Computed values

In2BiAs (P-4m2) / PET-MAD-S 1.6 (machine-learned potential) / formation energy: -0.20 eV per atom
Mo2CoNi (I4/mmm) / HSE06 hybrid DFT (remark: doubtful: it includes the strain energy of another functional's geometry) / formation energy: 0.12 eV per atom
A15 Nb3Te / OFR2 (remark: doubtful: it includes the strain energy of another functional's geometry) / formation energy: -0.22 eV per atom
Co8N (Fm-3m) / HSE06 hybrid DFT (remark: doubtful: it includes the strain energy of another functional's geometry) / formation energy: 0.05 eV per atom
MgHfZrIn (Pmma), superlattice, 1/1 stacking / BLYP (remark: doubtful: it includes the strain energy of another functional's geometry) / formation energy: -0.08 eV per atom
TiRu2 (Cmmm) / DFT (PBEsol) / formation energy: -0.26 eV per atom
Cr2B (I4/mcm) / optB88-vdW (remark: doubtful: it includes the strain energy of another functional's geometry) / formation energy: -0.32 eV per atom
MnCoFe2 (P4/mmm), 3 + 3 superlattice / PET-OMat-S (machine-learned potential) / formation energy: 0.02 eV per atom